DFT results

DFT (PBE) run on Mg2Pb (space group Fm-3m) finished: lattice constant a = 6.914 Å, density = 5.140 g/cm³, mean distance to the nearest neighbour = 2.994 Å, shortest distance from Pb to its first shell of neighbours = 2.994 Å, longest distance from Pb to its first shell of neighbours = 2.994 Å [experimental value: a = 6.84 Å (fluorite type), density = 5.1 g/cm³ (antifluorite)]
DFT (PBEsol) run on CsSnI2Br perovskite (space group P4/mmm, No. 123) finished: lattice constant a = 6.180 Å, lattice constant c = 5.752 Å, density = 4.424 g/cm³, mean distance to the nearest neighbour = 3.231 Å, shortest distance from I to its first shell of neighbours = 3.090 Å, longest distance from I to its first shell of neighbours = 3.090 Å
DFT (PBE) run on orthorhombic NdCo3In6 (space group Pmmn, No. 59) finished: lattice constant a = 4.403 Å, lattice constant b = 7.536 Å, lattice constant c = 12.25 Å
DFT (PBE) run on monoclinic SnSi11 (space group Cm, No. 8), -2.25% uniaxial strain along [001] finished: lattice constant a = 17.25 Å, lattice constant b = 3.937 Å, lattice constant c = 7.698 Å, density = 2.787 g/cm³, mean distance to the nearest neighbour = 2.363 Å, shortest distance from Si to its first shell of neighbours = 2.330 Å
DFT (PBE) run on cubic Mn3AlC (space group Pm-3m, No. 221), at 5 GPa finished: lattice constant a = 3.774 Å, density = 6.294 g/cm³, mean distance to the nearest neighbour = 2.044 Å, shortest distance from Al to its first shell of neighbours = 2.669 Å, longest distance from Al to its first shell of neighbours = 2.669 Å, change in volume = -2.241 % [experimental value: Mn3AlC (cubic antiperovskite, Pm-3m) at ambient pressure: a = 3.856 Å]
DFT (PBEsol) run on rhombohedral TaAl5 (space group R-3c, No. 167) finished: lattice constant a = 5.009 Å, lattice constant c = 26.45 Å, density = 5.476 g/cm³, mean distance to the nearest neighbour = 2.736 Å, shortest distance from Ta to its first shell of neighbours = 2.748 Å, longest distance from Ta to its first shell of neighbours = 2.893 Å
DFT (PBE) run on Cs2O (space group R-3m), -3% biaxial strain in the (0001) plane finished: lattice constant a = 4.136 Å, lattice constant c = 22.89 Å, density = 4.141 g/cm³, mean distance to the nearest neighbour = 2.855 Å, shortest distance from O to its first shell of neighbours = 2.855 Å, longest distance from O to its first shell of neighbours = 2.855 Å [experimental value: unstrained Cs2O (anti-CdCl2 type, R-3m): a = 4.256, c = 18.99 Å (single crystal, single-crystal X-ray diffraction), density = 4.6 g/cm³ (powder, directly observed, not X-ray density)]
DFT (PBE) run on monoclinic Al6P2As3Sb (space group Cm, No. 8), -0.8% uniaxial strain along [001] finished: lattice constant a = 7.016 Å, lattice constant b = 12.15 Å, lattice constant c = 6.597 Å, density = 3.369 g/cm³, mean distance to the nearest neighbour = 2.440 Å, shortest distance from P to its first shell of neighbours = 2.391 Å
DFT (PBEsol) run on orthorhombic Ta4Nb4SiCN4 (space group C222, No. 21) finished: lattice constant a = 6.307 Å, lattice constant b = 8.854 Å, lattice constant c = 6.409 Å, density = 11.06 g/cm³, mean distance to the nearest neighbour = 2.138 Å, shortest distance from C to its first shell of neighbours = 2.095 Å
DFT (PBEsol) run on rhombohedral CoAl (cobalt monoaluminide) (space group R-3m, No. 166), -2% biaxial strain in the (0001) plane finished: lattice constant a = 2.629 Å, lattice constant c = 11.63 Å, density = 6.152 g/cm³, mean distance to the nearest neighbour = 2.461 Å, shortest distance from Al to its first shell of neighbours = 2.461 Å, longest distance from Al to its first shell of neighbours = 2.629 Å [experimental value: unstrained CoAl (Pm-3m): density = 6.04 g/cm³ (given as specific gravity)]
DFT (PBE) run on orthorhombic MnFe2Pt (space group Pmm2, No. 25), -3% uniaxial strain along [010] finished: lattice constant a = 3.240 Å, lattice constant b = 4.040 Å, lattice constant c = 8.168 Å, density = 11.24 g/cm³, mean distance to the nearest neighbour = 2.574 Å, shortest distance from Fe to its first shell of neighbours = 2.540 Å
DFT (PBE) run on Ni2GaGe3 (space group C2221) finished: lattice constant a = 5.747 Å, lattice constant b = 10.95 Å, lattice constant c = 5.733 Å
DFT (PBE) run on GeSiO4 (space group C2221) finished: lattice constant a = 10.13 Å, lattice constant b = 10.14 Å, lattice constant c = 7.481 Å, density = 2.847 g/cm³, mean distance to the nearest neighbour = 1.675 Å
DFT (PBEsol) run on rhombohedral Ti2Ni2AlSb (space group R3m, No. 160), -1.6% biaxial strain in the (0001) plane finished: lattice constant a = 4.001 Å, lattice constant c = 20.29 Å, density = 6.407 g/cm³, mean distance to the nearest neighbour = 2.434 Å, shortest distance from Ti to its first shell of neighbours = 2.377 Å, longest distance from Ti to its first shell of neighbours = 2.950 Å
r2SCAN+rVV10 run on orthorhombic Si7C9 (space group Pmm2, No. 25), at 0.5 GPa finished: lattice constant a = 6.126 Å, lattice constant b = 6.409 Å, lattice constant c = 5.334 Å, density = 2.416 g/cm³, mean distance to the nearest neighbour = 1.684 Å, shortest distance from C to its first shell of neighbours = 1.506 Å
DFT (PBEsol) run on trigonal WSiC2 (space group P3m1, No. 156) finished: lattice constant a = 3.098 Å, lattice constant c = 22.03 Å, density = 8.559 g/cm³, mean distance to the nearest neighbour = 1.940 Å, shortest distance from Si to its first shell of neighbours = 1.888 Å, longest distance from Si to its first shell of neighbours = 1.911 Å
DFT (PBE) run on tetragonal RhAuPb4 (space group I422, No. 97), +1% biaxial strain in the (001) plane finished: lattice constant a = 7.185 Å, lattice constant c = 5.807 Å, density = 12.51 g/cm³, mean distance to the nearest neighbour = 3.011 Å, shortest distance from Pb to its first shell of neighbours = 3.064 Å, longest distance from Pb to its first shell of neighbours = 3.817 Å
DFT (PBEsol) run on P2Se3 (diphosphorus triselenide), sheet finished: lattice constant a = 4.241 Å, lattice constant b = 11.43 Å, mean distance to the nearest neighbour = 2.287 Å, height between the outermost atoms = 2.773 Å, shortest distance from P to its first shell of neighbours = 2.279 Å, longest distance from P to its first shell of neighbours = 2.318 Å
DFT-LDA run on trigonal CoZnO2 (space group P3m1, No. 156), -3% biaxial strain in the (0001) plane (remark: not the ground state) finished: lattice constant a = 3.047 Å, lattice constant c = 5.324 Å, density = 6.064 g/cm³, mean distance to the nearest neighbour = 1.902 Å, shortest distance from Co to its first shell of neighbours = 1.891 Å, longest distance from Co to its first shell of neighbours = 1.925 Å
DFT (PBE) run on tetragonal CeAgCuGe2 (space group I-4m2, No. 119), +1% biaxial strain in the (001) plane finished: lattice constant a = 4.288 Å, lattice constant c = 10.60 Å, density = 7.788 g/cm³, mean distance to the nearest neighbour = 2.670 Å, shortest distance from Ge to its first shell of neighbours = 2.470 Å, longest distance from Ge to its first shell of neighbours = 2.568 Å
DFT (PBE) run on monoclinic Bi5SbAs6 (space group Cm, No. 8) finished: lattice constant a = 8.109 Å, lattice constant b = 12.56 Å, lattice constant c = 7.270 Å, density = 7.692 g/cm³, mean distance to the nearest neighbour = 2.710 Å, β of the conventional cell = 109.6 °
PBE+D3(BJ) run on WMo3S8 (space group Imm2), -2.25% biaxial strain in the (010) plane finished: lattice constant a = 3.079 Å, lattice constant b = 24.35 Å, lattice constant c = 5.333 Å, density = 6.048 g/cm³, mean distance to the nearest neighbour = 2.386 Å, shortest distance from W to its first shell of neighbours = 2.387 Å
DFT (PBEsol) run on tetragonal ordered W0.75Mo0.25O3 (space group P4mm, No. 99), at 4 GPa finished: lattice constant a = 7.455 Å, lattice constant c = 3.906 Å, density = 6.421 g/cm³, longest distance from Mo to its first shell of neighbours = 1.880 Å, change in volume = -2.395 %
DFT (r2SCAN) run on cubic disilver oxide (space group Pn-3m, No. 224), at 2 GPa finished: lattice constant a = 4.718 Å, density = 7.328 g/cm³, mean distance to the nearest neighbour = 2.043 Å [experimental value: Ag2O (C3 (cuprite type), Pn-3m) at ambient pressure: a = 4.74 Å (diffraction); Ag2O (Pn-3m) at ambient pressure: density = 7.14 g/cm³ (298 K)]
PBE+D3(BJ) run on hexagonal SnReS4 (space group P-6m2, No. 187), +3% uniaxial strain along [1-100] finished: lattice constant a = 3.477 Å, lattice constant c = 11.62 Å, density = 6.052 g/cm³, mean distance to the nearest neighbour = 2.493 Å, shortest distance from Sn to its first shell of neighbours = 2.567 Å, longest distance from Sn to its first shell of neighbours = 2.587 Å
DFT (r2SCAN) run on CdMg3S3Te (space group P3m1), +1% biaxial strain in the (0001) plane finished: lattice constant a = 4.228 Å, lattice constant c = 13.47 Å, density = 3.257 g/cm³, mean distance to the nearest neighbour = 2.512 Å, shortest distance from S to its first shell of neighbours = 2.445 Å, longest distance from S to its first shell of neighbours = 2.566 Å
DFT (PBEsol) run on orthorhombic MgZn2O3 (space group Cmc2_1, No. 36), +3% biaxial strain in the (001) plane finished: lattice constant a = 3.360 Å, lattice constant b = 17.34 Å, lattice constant c = 4.990 Å, density = 4.640 g/cm³, mean distance to the nearest neighbour = 1.992 Å, shortest distance from Zn to its first shell of neighbours = 1.988 Å
DFT (PBEsol) run on gray antimony (Sb) finished: lattice constant a = 4.327 Å, lattice constant c = 11.04 Å, density = 6.779 g/cm³, mean distance to the nearest neighbour = 2.932 Å, shortest distance from Sb to its first shell of neighbours = 2.932 Å, longest distance from Sb to its first shell of neighbours = 3.292 Å [experimental value: a = 4.31, c = 11.25 Å (rhombohedral), density = 6691 kg/m³ (293 K)]
DFT (PBE) run on NaLaZr2O6 (space group I-42m) finished: lattice constant a = 5.735 Å, lattice constant c = 8.389 Å, density = 5.301 g/cm³, mean distance to the nearest neighbour = 2.195 Å, shortest distance from Na to its first shell of neighbours = 2.689 Å, longest distance from Na to its first shell of neighbours = 2.867 Å
DFT (PBE) run on hexagonal caesium magnesium chloride, +0.75% uniaxial strain along [0001] finished: lattice constant a = 7.441 Å, lattice constant c = 6.305 Å, density = 2.895 g/cm³, mean distance to the nearest neighbour = 2.763 Å, shortest distance from Cl to its first shell of neighbours = 2.523 Å, longest distance from Cl to its first shell of neighbours = 2.523 Å [experimental value: unstrained CsMgCl3 (hexagonal, CsNiCl3 type, P63/mmc): a = 7.269, c = 6.187 Å (single crystal, X-ray diffraction), density = 3.09 g/cm³ (single crystal, X-ray density)]
DFT (PBEsol) run on hexagonal Zn5Ga (space group P-6m2, No. 187) finished: lattice constant a = 2.679 Å, lattice constant c = 14.20 Å, density = 7.460 g/cm³, mean distance to the nearest neighbour = 2.679 Å, shortest distance from Zn to its first shell of neighbours = 2.679 Å, longest distance from Zn to its first shell of neighbours = 3.013 Å
DFT (PBEsol) run on trigonal TaNbC (space group P3m1, No. 156) finished: lattice constant a = 3.103 Å, lattice constant c = 4.936 Å, density = 11.54 g/cm³, mean distance to the nearest neighbour = 2.178 Å, shortest distance from Ta to its first shell of neighbours = 2.176 Å, longest distance from Ta to its first shell of neighbours = 2.176 Å